Task: estimate the G0W0@ωB97X-D3(BJ)//ωB97X-D3(BJ) result for gaseous Zr(NMe2)(OH)3 (name: (dimethylamido)trihydroxozirconium) (remark: not checked against measurements).
Answer: binding energy of occupied level 13, counted from the highest, with levels of like energy grouped 16.1 eV, binding energy of occupied level 14, counted from the highest, with levels of like energy grouped 16.5 eV, binding energy of occupied level 15, counted from the highest, with levels of like energy grouped 19.7 eV, binding energy of occupied level 16, counted from the highest, with levels of like energy grouped 22.7 eV, binding energy of occupied level 17, counted from the highest, with levels of like energy grouped 26.9 eV and binding energy of occupied level 18, counted from the highest, with levels of like energy grouped 29.6 eV